Simulation summary

the reaction BH2* → BH* + H* on Rh(111) by RPBE//rev-vdW-DF2 (remark: not checked against measurements) -> reaction energy for separately adsorbed reactants and products -0.15 eV
CH2OH adsorbed on Al/Sc-terminated Al3Sc(111) by rev-vdW-DF2 (remark: this method missed its lab check) -> formation energy referenced to gas-phase CH4, H2O and H2 0.85 eV
CHNCH adsorbed on Ir(111) by rev-vdW-DF2 -> smallest bond length between C of the adsorbate and Ir of the surface 2.00 Å, C–H bond length in the adsorbate 1.10 Å, longest C–N bond in the adsorbed species 1.38 Å
heavily gallium-doped 3C-SiC (F-43m, doping concentration 1.8×10²¹ cm⁻³, 3.7% C-site substitution), periodic array of neutral dopants, at the undoped r2SCAN lattice, no spin-orbit coupling by r2SCAN (remark: not checked against measurements) -> theoretical Eg (undoped host) 1.720 eV
amorphous ternary oxide containing indium and zinc in a mole ratio of 1 to 1, O atom (bonded to 2 In and 2 Zn at 1.91 to 2.18 Å), defect-free, quenched sample 2 by r2SCAN with semicore states (remark: such values missed their lab check; a learned potential made the glass) -> ¹⁷O quadrupole coupling C_Q (eQV_zz/h) 1.42 MHz
RuAl (space group Pm-3m), Cr on Al's site by PBEsol (remark: it's magnetic in only some functionals) -> local magnetic moment of the Cr defect atom, positive when parallel to the cell's total moment 0.00 μ_B
gallium nitride (GaN), gallium self-interstitial, net spin 1 μB at charge +2 and 0 μB at charge +1 by r2SCAN + one-dimensional multiphonon theory with HSE06 coupling (remark: one vibration describes it poorly; such values missed their lab check badly, and real capture can be far faster) -> hole capture cross section by direct multiphonon emission at room temperature for the defect in charge state +1 3.7e-20 cm²
α-cristobalite SiO2(101) surface carrying 4.9 fluorine atoms per nm² on which 1.8 oxygen atoms per nm² have then been exchanged for 2 F apiece, 1.63 nm² cell by r2SCAN+rVV10 -> vacuum potential energy step change from the unmodified surface, relative to the deep-slab potential 0.07 eV
amorphous InGaZnO4 with a low mass density of 5.24 g cm⁻³, O atom (bonded to 3 In and 1 Zn; 2.71 Å from the defect) at an O vacancy holding one H (charge -1; as H on metal; the missing O was bonded to 2 In and 2 Zn; nearest metals In at 1.5 Å, In at 2.1 Å, Zn at 2.5 Å, Zn at 2.6 Å and Ga at 3.9 Å) by HSE06 on r2SCAN geometries (remark: such values missed their lab check; a learned potential made the glass; metals trap two of the electrons, and in HSE06 such forms are almost never as stable as charge +1) -> ¹⁷O quadrupole coupling C_Q (eQV_zz/h) -2.51 MHz
amorphous In-Ga-Zn oxide (In:Ga:Zn = 3:2:1), O atom (bonded to 2 In and 1 Ga; 2.91 Å from the defect) at an O vacancy holding one H (charge +1; as H on metal; the missing O was bonded to 2 In, 1 Ga and 1 Zn; nearest metals Ga at 1.9 Å, Zn at 2.5 Å, In at 2.7 Å, In at 3.1 Å and In at 3.6 Å) by LAK on r2SCAN geometries (remark: such values missed their lab check; a learned potential made the glass) -> ¹⁷O quadrupole coupling C_Q (eQV_zz/h) 4.84 MHz
Si (space group Fd-3m), interstitial W at the Frank partial of interstitial type, Burgers vector 1/3⟨111⟩, line along ⟨110⟩, fault plane (111), core structure: 5/7 ring, with every atom fourfold, one defect per 15.4 Å of line by r2SCAN (remark: this method missed its lab check) -> binding energy to the dislocation in charge state 0 (positive = attractive) 1.22 eV
hexafluorobutadiene adsorbed on a free monolayer of MoS2, with one top S in 16 missing, coverage 0.72 per nm², intact by RPBE-D3//r2SCAN+rVV10 (remark: not checked against measurements) -> adsorption energy (negative if bound) -0.37 eV
the aqueous reaction HF + SiH2Br(SiH3) → HBr + SiH2F(SiH3), undissociated molecules at 1 mol/L in pure water, no explicit solvent by DLPNO-CCSD(T)/CBS//B3LYP-D4 plus ωB97M-V/SMD solvation (remark: checked against only a few measurements; the continuum hydrates HF too weakly) -> reaction free energy at 25 °C -17.6 kJ mol⁻¹
o-HfO2 (space group Pca2_1, #29), tungsten interstitial by r2SCAN with HSE06 band edges (remark: a lower state may be missing; spin-orbit coupling matters here, and is left out; less sure for a partly filled d or f shell; an unsure finite-size correction; a charge may not be stable; the host's gap may be too narrow) -> (4+/3+) thermodynamic transition level above the valence band edge 2.56 eV, (4+/3+) thermodynamic transition level below the conduction band edge 3.52 eV
gas-phase reaction ZnCl(NHEt) → ZnHCl + HN=CHMe by CCSD(T)//PBE0-D3(BJ) (remark: not checked against measurements) -> enthalpy of activation at 298 K (one step) 168.8 kJ mol⁻¹
TiN (space group Fm-3m), Cl on N's site at the top of the slip by 1/2[1-10] on (110) by RPBE on r2SCAN geometries (remark: not checked against measurements) -> ΔE_seg (site adjacent to the fault plane, nearest position, negative = segregation favored) -0.825 eV
the reaction SiF2CH3* → CH3* + SiF2* on Ni-terminated δ-Ni2Si(100) (axes b < a < c) by RPBE//rev-vdW-DF2 (remark: no saddle was found on the path) -> energy barrier of the proposed pathway from the adsorbed reactant 0.56 eV
polar orthorhombic (Pca21) Hf0.5Zr0.5O2 with Al on 6.25% of the cation sites, Ge on 3.12% of the cation sites and compensating vacancies on 1.56% of the O sites, stress-free, one quasi-random Zr15Hf14Al2GeO63 cell, uniform polarization reversal through the tetragonal structure by r2SCAN+rVV10 (remark: this method missed its lab check; the tetragonal structure is distorted; real films switch at far lower fields) -> intrinsic switching field from the maximum slope of the energy path, forward 12.7 MV/cm, Ec,int from the path's maximum slope, backward direction 6.0 MV/cm
SiGe (F-43m) at a substitutional C doping level of 8.7×10²⁰ cm⁻³ (Ge-site dopant fraction x = 3.7%), ordered alloy, periodic array of neutral dopants, at the undoped r2SCAN lattice, no spin-orbit coupling by LAK on r2SCAN geometries (remark: not checked against measurements) -> conduction-band velocity normalised to the undoped value, after correction for supercell folding, at the energy to which one electron per dopant would fill the band 0.94, fraction of spectral weight remaining in the unfolded conduction band at the one-electron-per-dopant filling level 85 %, C-derived fraction of the conduction band (CB) at the nominal Fermi level for one electron per impurity 3.5 %, percentage contribution of the replaced atom to the undoped conduction band, at the level it would fill to if each dopant gave one electron 2.0 %
an isolated pair of neutral Cr and Kr atoms, lowest electronic state found, relative to the separate atoms by scalar-relativistic MP2 (remark: not checked against measurements; less sure, as one determinant describes the pair poorly) -> E_int at R = 1.5 Å 17.08 eV, E_int at R = 1.6 Å 11.83 eV
amorphous In-Ga-Zn oxide (In:Ga:Zn = 3:1:1), O vacancy (charge +1; the missing O was bonded to 3 In; nearest metals In at 2.0 Å, In at 2.1 Å, In at 2.3 Å, In at 3.3 Å and Ga at 3.6 Å) by HSE06 on r2SCAN geometries (remark: not checked against measurements; a learned potential made the glass; it may ionize in a larger cell; this form is never the stable one in HSE06) -> In, Ga and H hyperfine-induced ESR width (SD of the full spectrum about its centre) 195.2 mT, root-mean-square width of the entire electron spin resonance spectrum arising from indium, gallium and hydrogen hyperfine interactions (neglecting the nucleus that broadens it most) 134.7 mT, effective fraction of the ~170-atom cell over which the spin is delocalised (participation ratio) 0.105
(0001)-oriented β-Si3N4 with 6.0 NH2 and 6.0 NH surface species per nm², band of the Si-N stretch of NH2 bonded to Si (mixed with the motion of the slab's own bonds; one mode per cell) at the reacting site after the step N-H* + SiMe2(NMe2)2 → N-SiMe(NMe2)2* + CH4, 1.5 nm² cell by PBEsol (remark: such values missed their lab check in r2SCAN+rVV10; the product may have lower forms) -> harmonic normal-mode frequency 836 1/cm
amorphous ternary oxide containing indium and gallium in a mole ratio of 1 to 2, Ga atom (bonded to 4 O; 2.63 Å from the defect) at an O vacancy holding two H (charge 0; as two H on metals; the missing O was bonded to 1 In and 2 Ga; nearest metals Ga at 1.9 Å, In at 2.4 Å, In at 3.1 Å, Ga at 3.3 Å and Ga at 3.4 Å) by LAK on r2SCAN geometries (remark: such values missed their lab check; a learned potential made the glass; includes a lasting rearrangement of the glass) -> ⁷¹Ga C_Q -10.7 MHz
regular silicon-silicon bond near the interface of SiO2 on Si(001), 0.2 Å into the amorphous SiO2 from interface 2, total charge 0, reaction: Si-Si + NH3 → Si-NH2 + H-Si by HISS (remark: one path at one site in one model; the bonds that change differ from those named; not checked against measurements) -> EIS relative to neutral site + NH3(g) -0.08 eV, ETS relative to neutral site + NH3(g) 3.24 eV, formation energy of the final state from the neutral site and gas-phase NH3 2.15 eV
gas-phase oxidative addition RhCp + CH4 → RhH(CH3)Cp by PBE0-D3(BJ) on a saddle from the learned potential OrbMol-v2 (remark: not checked against measurements; DFT didn't confirm this saddle) -> transition-state electronic energy relative to the separated reactants (triplet path, step 1 of 2) 245.9 kJ/mol
fourth transition state in the aqueous cleavage of the Ge-O bond of Ge(OH)F2-OGe(OH)3 (a cluster model of GeO2) by H3PO4, 3 further explicit waters, etchant at 1 mol/L, associative path; at this point: 2 H transfers by ωB97M-V/SMD//B3LYP-D4 -> Wiberg bond index of the Ge–O bond to the leaving group 0.38, partial charge on the central Ge from IAO population analysis 1.78 e, IAO charge q(O) of the leaving atom -0.78 e
clean Mo(110), reaction HBpin → C6H12BO2* + H* (by C-H scission; HBpin = pinacolborane), 1.12 nm² cell by r2SCAN+rVV10 -> dTS(C–H) of the bond cleaved in the reaction 1.54 Å, TS imaginary frequency (lower bound) 994 1/cm
reaction cymene* + O* → cyclo[C(C(CH3)2)CHCHC(CH3)CHCH]* + OH* on Ru(10-11), cymene: p-cymene by harmonic transition-state theory on rev-vdW-DF2 (remark: this method missed its lab check on barriers; the barrier may be too low, as DFT didn't follow the whole path) -> log₁₀(k1/s⁻¹), forward step, per site with θ = 1 for each adsorbed reactant, T = 200 °C 0.4, log₁₀(k1/s⁻¹), forward step, per site with θ = 1 for each adsorbed reactant, T = 300 °C 2.7, log₁₀(k1/s⁻¹), forward step, per site with θ = 1 for each adsorbed reactant, T = 400 °C 4.2, base-10 logarithm of the per-site reverse rate constant in s⁻¹ at 300 °C and unit coverages 2.9
hydroxylated m-ZrO2(-111) [4.5 bridging OH nm⁻², 3.0 OH nm⁻² → Cl], 1.33 nm² cell by r2SCAN+rVV10 -> vacuum potential energy step change from the unmodified surface, relative to the deep-slab potential 1.06 eV
interstitial O near the interface of amorphous HfO2 on amorphous InGaZn4O7, 1.2 Å into the amorphous HfO2 from interface 1, bonded to 2 O at charge +2, bonded to 2 Hf + 1 Zn at charge -2, Fermi level at the VBM of amorphous InGaZn4O7, against O2 molecules by HSE06 (remark: one site in one model; the defect moves or rebonds away from this site; not checked against measurements) -> formation energy (q = 0) 0.48 eV, formation energy (q = -1) 2.67 eV
Ta2C (space group P-3m1), interstitial Co by optB86b-vdW on r2SCAN geometries (remark: not checked against measurements) -> heat of solution of Co from bulk cobalt 3.72 eV
the aqueous oxidation of the Si-Si bond of SiH2(SiH3)-SiH3 (a cluster model of silicon) by H2O2 with HCl, 3 further explicit waters, etchant at 1 mol/L, its parts already together, one-step oxidation by LC-ωPBE-D3(BJ)/SMD//B3LYP-D4 (remark: this method missed its lab check) -> free energy of activation ΔG_act (25 °C, max. rise from reactants or any prior minimum) 165.1 kJ mol⁻¹, decadic logarithm of the Eyring–Polanyi rate per bond in s⁻¹ at 25 °C with the pre-formed etchant complex at 1 mol dm⁻³ -16.1